DFT results

## a single Bi adatom at an A step (with a square microfacet) of Rh(111)
r²SCAN+rVV10 results
remark: this method missed its lab check on barriers; the slab's magnetism may be an artefact
hopping barrier on the upper terrace: 0.195 eV
hopping barrier along the step's foot: 0.436 eV
barrier for descending the step by a hop, from its upper edge: 0.530 eV
Ehrlich-Schwoebel barrier by a hop (descent saddle less terrace saddle): 0.486 eV
barrier for descending the step by exchange, from its upper edge: 0.744 eV
Ehrlich-Schwoebel barrier by exchange (descent saddle less terrace saddle): 0.701 eV